GGA-PBEsol run on (11-20)-oriented ZrWC2 surface (space group P-6m2, No. 187), film thickness 7.6 Å finished: work function φ = 3.45 eV
RPBE run on (0001)-oriented hexagonal tungsten silicide surface (space group P6222, No. 180), film thickness 8.8 Å finished: work function φ = 4.12 eV [observed: WSi2 (I4/mmm): work function = 4.7 eV (approximate mid-value of reported values)]
DFT-LDA run on (110)-oriented zinc-blende titanium monocarbide surface, film thickness 5.0 Å finished: work function φ = 3.84 eV [observed: TiC (Fm-3m): work function = 3.7 eV ((110) face)]
GGA-PBE run on (100)-oriented Pd2InSb surface (space group Pmma, No. 51), film thickness 5.3 Å finished: work function φ = 4.33 eV
revPBE run on (110)-oriented B2 CoFe surface (space group Pm-3m, No. 221), film thickness 8.0 Å finished: work function φ = 4.42 eV
GGA-PBEsol run on Fe3MnPtNi (space group P4mm), (110) surface, 7.2 Å film (remark: doubtful) finished: work function φ = 4.80 eV
GGA-PBE run on (10-10)-oriented NiCu2Al3 surface (space group P-3m1, No. 164), film thickness 7.1 Å finished: work function φ = 4.36 eV
GGA-PBEsol run on Rh3Si2 (space group P-3m1), (0001) surface, 15.1 Å film finished: work function φ = 4.75 eV
DFT-LDA run on ZrTi5N6 (space group C2/m), (100) surface, 6.4 Å film finished: work function φ = 3.47 eV
DFT-LDA run on MoP (space group P-6m2), (11-20) surface, 6.4 Å film finished: work function φ = 4.83 eV
PBEsol+D3(BJ) run on CdHgPCl (space group R3m, No. 160), two-dimensional structure, 3-layer (remark: doubtful: the k-mesh, or the interpolation on it, may be too coarse) finished: work function φ = 4.46 eV
r²SCAN run on (11-20)-oriented NaCrSe2 surface (space group R-3m, No. 166), film thickness 5.5 Å finished: work function φ = 4.37 eV
r²SCAN run on (0001)-oriented hcp copper surface (space group P63/mmc, No. 194), film thickness 4.1 Å finished: work function φ = 4.78 eV [observed: Cu (Fm-3m): work function = 4.65 eV (clean metal electrode)]
HSE run on (010)-oriented TaNbP2 surface (space group Pc, No. 7), film thickness 4.7 Å finished: work function φ = 4.64 eV
GGA-PBE run on TaNbCN (space group R3m), (11-20) surface, 9.4 Å film finished: work function φ = 3.93 eV
r²SCAN run on (0001)-oriented titanium surface (space group P6/mmm, No. 191), film thickness 12.1 Å finished: work function φ = 3.34 eV [observed: Ti (hcp, P63/mmc): work function = 4.45 eV ((0001) face)]
GGA-PBE run on (001)-oriented monostrontium ruthenate surface (space group Pnma, No. 62), film thickness 11.1 Å finished: work function φ = 4.59 eV [observed: SrRuO3 (Pnma): work function = 5.3 eV]
GGA-PBEsol run on ZrTiSi2 (space group Pmc21), (010) surface, 15.4 Å film finished: work function φ = 3.80 eV
DFT-LDA run on InSbTe3 (space group R3m, No. 160), two-dimensional structure, 2-layer (remark: doubtful) finished: work function φ = 5.29 eV
GGA-PBE run on (100)-oriented PdNiSi2 surface (space group Pmn21, No. 31), film thickness 10.2 Å finished: work function φ = 4.69 eV
GGA-PBE run on (001)-oriented Ru2GaP surface (space group P21, No. 4), film thickness 9.7 Å finished: work function φ = 4.57 eV
GGA-PBEsol run on (010)-oriented SnSi3CGe3 surface (space group Cm, No. 8), film thickness 9.6 Å finished: work function φ = 4.68 eV
GGA-PBEsol run on (110)-oriented Ti2HfCN2 surface (space group I4/mmm, No. 139), film thickness 6.6 Å finished: work function φ = 3.02 eV
GGA-PBEsol run on (100)-oriented TiCd surface (space group P4/nmm, No. 129), film thickness 7.2 Å finished: work function φ = 3.76 eV